- amorphous HfO2 with 6.7 OH per nm², surface O atom (bonded to H and 2 Hf, and to Zr of the adsorbate; 2.2 Å below the adsorbate-free surface's top heavy atom) beside intact adsorbed ZrCl4, coverage 0.84 per nm²: r²SCAN on r²SCAN+rVV10 geometries (remark: one small patch, and a learned potential made the glass; a bond of the surface opens) Bader charge on O in the ground state -1.33 e, QTAIM charge of O in the presence of the core hole, including the hole's charge -0.92 e
- pristine ruthenium (0001) substrate, C atom (bonded to 2 H, C and S) of intact adsorbed HexSH, surface coverage 0.99 nm⁻²: PBEsol ΔSCF on r²SCAN+rVV10 geometries (remark: its lab check passed, but had no case like this; at best metastable, as a reacted form is lower) EB(C 1s) (EF = 0, calibrated to one experimental line) 284.92 eV